Task: estimate the r²SCAN+rVV10 result for I3 In1 Sr1 [Cmcm].
Answer: mass density 4.62 g/cm^3, energy above the convex hull of competing phases 24 meV/atom and cohesion energy 3.14 eV per atom

Q: What does r²SCAN give for the (112) surface of Mn2 Pt9 Ta1 [P4/mmm]?
A: The specific surface energy is 1.92 J m-2.

Task: estimate the r²SCAN result for As1 Cu3 S2 Se2 [C2].
Answer: volume 19.7 A^3/atom

Task: estimate the the RPA on the spins' coupling (on r²SCAN+U's orbitals) result for Mn1 O6 Sb2 [P-31m] (remark: too small to rank the orders).
Answer: E_AFM − EFM (RPA) -2 meV per magnetic atom